Computed values

We ran r²SCAN on the (10-10) surface of TaMo5 in P-3m1 (7.7 Å film) and found that its density of electronic states g(E) within roughly 0.2 eV on either side of the Fermi level is 0.812 states/eV per atom. We ran r²SCAN on the (11-20) surface of CaVB4 in P6/mmm (7.6 Å film) and found that its density of electronic states g(E) within roughly 0.2 eV on either side of the Fermi level is 0.292 states/eV per atom. When a (110)-oriented film of ZnCu₂Au (~9 Å thick ({101} of the parent tetragonal lattice), outermost Au replaced by Hg) is calculated with PBEsol (remark: doubtful), the density of electronic states g(E) within roughly 0.2 eV on either side of the Fermi level is 0.309 states/eV per atom. We ran PBEsol on VTi₂N₃(010) surface in P2₁/m, #11 (8.8 Å slab) and found that its density of electronic states g(E) within roughly 0.2 eV on either side of the Fermi level is 0.467 states/eV per atom. When a (001)-oriented film of SnLa (thickness ≈ 13 Å, Sr substituted for the outermost La) is calculated with HSE06, the density of electronic states g(E) within roughly 0.2 eV on either side of the Fermi level is 0.678 states/eV per atom. We ran PBEsol on Ni₂Pt₂W(100) surface in C2/m, #12 (9.0 Å slab) and found that its density of electronic states g(E) within roughly 0.2 eV on either side of the Fermi level is 0.895 states/eV per atom. When Ni₂Pt₄Fe₃ in C2/m, #12 is calculated with r²SCAN, the density of electronic states g(E) within roughly 0.2 eV on either side of the Fermi level is 0.600 states/eV per atom, the spin polarization P close to the Fermi level is -56.99 % and the largest atomic spin magnetic moment is 3.383 Bohr magnetons. We ran r²SCAN+SOC on Ti₃Te₄(110) surface in C2/m, #12 (3.6 Å slab) and found that its density of electronic states g(E) within roughly 0.2 eV on either side of the Fermi level is 1.547 states/eV per atom. We ran HSE06 on Cu₆Ag(112̄0) surface in R3̄, #148 (3.4 Å slab) and found that its density of electronic states g(E) within roughly 0.2 eV on either side of the Fermi level is 0.214 states/eV per atom. When a (110) film of NbPdZn2 (about 8 Å thick (on the ordered crystal's own axes), with Ti for the outermost Nb) is calculated with PBEsol, the density of electronic states g(E) within roughly 0.2 eV on either side of the Fermi level is 0.793 states/eV per atom, the spin polarization P close to the Fermi level is -2.14 % and the largest atomic spin magnetic moment is 0.669 Bohr magnetons. When GaSrBa₂ in P4/mmm, #123 is calculated with r²SCAN+SOC, the density of electronic states g(E) within roughly 0.2 eV on either side of the Fermi level is 0.781 states/eV per atom and the ⟨v_F⟩ is 3.431 10⁵ m/s. We ran HSE06 on Cu₂NiRh(112̄0) surface in R3̄m, #166 (7.7 Å slab) and found that its density of electronic states g(E) within roughly 0.2 eV on either side of the Fermi level is 0.241 states/eV per atom, its spin polarization P close to the Fermi level is 11.70 % and its largest atomic spin magnetic moment is 1.015 Bohr magnetons.